First-principles data

DFT (LDA) gives Sc$_8$SnGe$_3$Se$_4$ [R-3m] (remark: doubtful: it includes the strain energy of another functional's geometry) an alloy formation enthalpy from the R-3m parent compounds Sc$_2$GeSe and Sc$_2$SnSe of 14.57 meV per atom. r²SCAN-L predicts that Sc$_8$Sn$_3$GeSe$_4$ [R-3m] (remark: doubtful: it includes the strain energy of another functional's geometry) has an alloy formation enthalpy from the R-3m parent compounds Sc$_2$GeSe and Sc$_2$SnSe of -11.96 meV per atom.